DFT results

| crystal | symmetry | theory | result |
|---|---|---|---|
| InAl2P2As | I-4m2 | HSE06@PBE | theoretical smallest direct gap 2.494 eV |
| Ba4Se3O | Pm-3m | PBE | transverse speed of sound in a polycrystal 2.178 km/s; elastic Debye temperature 222.5 K |